LAK on r²SCAN geometries predicts that GaAs (F-43m) with Cd replacing 3.12% of the Ga atoms (6.9×10²⁰ cm⁻³) (neutral dopants on a regular lattice, r2SCAN cell of the dopant-free crystal, SOC off) (remark: not checked against measurements) has a number of free holes per dopant atom of 1.